DFT (r2SCAN) gives Sr2InNiO5 in #46 a maximum site-projected spin moment of 1.230 Bohr magnetons. DFT (LDA) predicts that Fe2Pt3 in #166 (ferromagnetic order) has a maximum site-projected spin moment of 0.001 Bohr magnetons. DFT-PBEsol predicts that Na2Cu2WO6 in #12 has a maximum site-projected spin moment of 0.538 Bohr magnetons. LDA (VWN) gives YGdO3 in #156 a maximum site-projected spin moment of 6.880 Bohr magnetons.